| formula | space group | system | theory | electronic band gap from the PBE functional revised for solids (PBEsol) [eV] | experiment |
|---|---|---|---|---|---|
| InGe6Te8 | R-3 | compare: mixture | PBEsol | 0.00 | - |
| CuSn2Sb3 | Cc | compare: mixture | PBEsol | 0.00 | - |
| LaZnGa | P63/mmc | compare: structure | PBEsol | 0.00 | - |
| hexagonal Ni2In | P63/mmc | compare: mixture | PBEsol | 0.00 | - |
| ordered Zr0.75Ti0.25N | R-3m | compare: mixture | PBEsol | 0.00 | - |
| Fe2Co5 | C2/m | compare: elements | PBEsol | 0.00 | - |
| AlB2-type HfB2 | P6/mmm | compare: elements | PBEsol | 0.00 | band gap = 0 eV (a metal, no gap) |